First-principles data

Q: What does CCSD(T)//ωB97X-D3(BJ) give for the gas-phase dissociation CHBrI2 → CHI2 + Br (remark: not checked against measurements)?
A: The bond dissociation energy at 0 K is 2.45 eV.

Task: estimate the DFT-r2SCAN result for an interstitial tungsten atom in ordered Ga0.125Al0.875N (No. 8) (an ordered alloy).
Answer: d_min(W–N), q = +5 1.84 angstrom, d_min(W–N), q = +4 2.00 angstrom, d_min(W–N), q = +1 2.21 angstrom, d_min(W–N), q = 0 2.21 angstrom, d_min(W–N), q = -1 2.26 angstrom and d_min(W–N), q = -2 2.26 angstrom

Q: What does DFT-HSE06 give for an osmium substitutional on silicon in zincblende Si0.5Ge0.5 (No. 216) (an ordered alloy, in its lowest form at each charge) (remark: the same atoms are lower as another defect; not checked against measurements)?
A: The ΔE_f (q = 0) at a hydrostatic volume change ΔV/V_0 = -1.5% is 2 meV, the ΔE_f (q = 0) at a hydrostatic volume change ΔV/V_0 = +1.5% is 0 meV, the E_form(ε_biax = -2%) − E_form(ε_biax = 0), (001) plane, q = 0 is -8 meV, the E_form(ε_biax = +2%) − E_form(ε_biax = 0), (001) plane, q = 0 is -8 meV, the strain-induced shift in formation energy for charge state q = 0, uniaxial stress along [110], ε = -1% is -1 meV and the strain-induced shift in formation energy for charge state q = 0, uniaxial stress along [110], ε = +1% is -2 meV.

Task: estimate the DFT-PBEsol result for Ni-Al divacancy in Ni5Al3 (Cmmm) (with the a axis shorter than b) (remark: not checked against measurements).
Answer: association energy (Al vacancy and Ni vacancy, isolated defects minus complex) -0.01 eV